Simulation summary

At the HSE06 level, tetragonal rubidium hexaiodostannate shows a calculated band-gap energy of 1.4 eV.

According to HSE06, Ba2OICl in C2/m has a calculated band-gap energy of 4.5 eV.

According to PBE, titanium vanadium aluminum boride (TiVAlB$_{6}$) in P$\bar{6}$m2, hexagonal has a calculated band-gap energy of 0.0 eV.

At the HSE06 level, BeGe2Te in R3m shows a calculated band-gap energy of 0.7 eV.

At the HSE06 level, YVO4 in I41/amd shows a calculated band-gap energy of 4.5 eV. As measured, YVO4 (I41/amd) has a band gap of 3.5 eV.

At the r2SCAN level, Eu$_{2}$BN$_{2}$Cl in R$\bar{3}$m, rhombohedral shows a calculated band-gap energy of 0.0 eV.

According to r²SCAN+rVV10, Zn2GaPN4 in I-4 has a calculated band-gap energy of 2.9 eV.

At the HSE06 level, sodium silver aluminum sulfide (NaAgAl$_{2}$S$_{4}$) in Pc, monoclinic shows a calculated band-gap energy of 3.7 eV.